Computed values

A vacant silicon site paired with arsenic incorporated on the silicon sublattice (Va_Si–As_Si) in 4H-SiC (h and k Si sites, moment 3 μB for q = 0 and 2 μB for q = -1, metastable structure for q = -1) was studied in HISS (remark: the same atoms are lower as another defect; the spin is unsure; such barriers missed their lab check, and real ones can be far lower), where its ΔE_b for h⁺ capture (Marcus), initial charge state -1 equals 2.28 eV.